Calculated properties

Task: estimate the r2SCAN+rVV10 result for P-62m Pd2Si(0001) on P63/mmc Sm(0001).
Answer: work of separation 3.64 J m-2, shortest distance across the interface 2.94 Å and work function difference (Pd2Si minus Sm) 1.27 eV